When ScI3 (space group P-31m) is calculated with PBE+D3(BJ) (remark: without LO-TO splitting), the highest optical phonon frequency at Γ is 253 cm-1.